With DFT (PBE), we obtain for MoLiP₂O₈ in No. 14 (-3% uniaxial strain along [100]) a longest distance from O to its first shell of neighbours of 1.597 Å and a mean transverse strain of 0.795 %.
Calculations on titanium orthosilicate (TiSiO₄) in No. 65 (-1.5% biaxial strain in the (001) plane) with DFT (PBEsol) yield a longest distance from O to its first shell of neighbours of 1.956 Å and a strain normal to the (001) plane of 0.933 %.
With DFT (PBE), we obtain for Tl₆AsSbO₆ in No. 8 (at 1 GPa) a longest distance from O to its first shell of neighbours of 1.993 Å and a change in volume of -4.479 %.
Calculations on copper(II) tungstate (CuWO₄) in No. 2 (+1% uniaxial strain along [010]) with DFT (PBE) yield a longest distance from O to its first shell of neighbours of 2.046 Å and a mean transverse strain of -0.371 %.
With DFT (PBEsol), we obtain for VTi₂HfO₈ in No. 47 (-3% uniaxial strain along [001]) a longest distance from O to its first shell of neighbours of 2.029 Å and a mean transverse strain of 0.429 %.
With DFT (PBEsol), we obtain for SnGeSi₂O₈ in No. 44 a longest distance from O to its first shell of neighbours of 2.015 Å.
Calculations on GeHf₂O₆ in No. 21 (at 0.5 GPa) with DFT (PBEsol) yield a longest distance from O to its first shell of neighbours of 1.929 Å and a change in volume of -0.625 %.
Calculations on titania-II (-1% biaxial strain in the (001) plane) with DFT (PBEsol) yield a longest distance from O to its first shell of neighbours of 2.061 Å and a strain normal to the (001) plane of 0.899 %.
Calculations on WHfLi₂O₆ in No. 5 (-0.8% uniaxial strain along [001]) with DFT (PBE) yield a longest distance from O to its first shell of neighbours of 2.171 Å and a mean transverse strain of -0.047 %.
Calculations on Sn₂GeSiO₈ in No. 5 (-0.75% biaxial strain in the (100) plane) with DFT (PBEsol) yield a longest distance from O to its first shell of neighbours of 1.966 Å and a strain normal to the (100) plane of 0.777 %.
With DFT (PBE), we obtain for Cr₃WO₈ in No. 6 (-1% biaxial strain in the (001) plane) a longest distance from O to its first shell of neighbours of 2.102 Å and a strain normal to the (001) plane of 0.766 %.
With DFT (PBEsol), we obtain for SiGe₃O₈ in No. 71 (at 1.5 GPa) a longest distance from O to its first shell of neighbours of 1.917 Å and a change in volume of -0.618 %.